Computed values

crystal, space group, functional, remark, result
zinc indium gallium oxide Zn3InGaO6, R3m, DFT (r2SCAN), -, powder d_eff 1.45 pm/V; maximum SHG coefficient d for parallel pump and harmonic polarizations 3.49 pm/V; Miller δ 0.048 pm/V
Zr2Ni2AlBi, I-42d, DFT (r2SCAN), -, centre of the most intense infrared absorption band 236 1/cm; absolute infrared intensity of the most intense band 466 km/mol; summed IR intensity ΣI_IR 1959 km/mol; highest polar longitudinal optical phonon frequency 310 1/cm
calcium lanthanum tantalum nitride Ca2LaTaN4, Pmn21, DFT (r2SCAN), -, "largest thickness-shear coupling k² 41.0 %; largest thin-film piezoelectric coefficient e_31,f 2.59 C/m²; highest piezoelectric harvester figure of merit 35.4 GPa"
niobium dioxide (NbO2), P2/c, r²SCAN + SOC, "The undoped crystal's own electrons and holes change the coefficient by 10 μV/K or more up to 10²¹ per cm³ at 300 K, up to 10²¹ at 600 K and up to 10²¹ at 900 K, and the second set's often at heavier doping and lower temperature too. Those values, of which some even have their sign reversed, hang on the overlap, and on giving electrons and holes the same relaxation time. r2SCAN can close a real gap", "Seebeck coefficient S (undoped, DOS scattering, 300 K) 16 μV K⁻¹; Seebeck coefficient S (undoped, DOS scattering, 600 K) 22 μV K⁻¹; Seebeck coefficient S (undoped, DOS scattering, 900 K) 21 μV K⁻¹"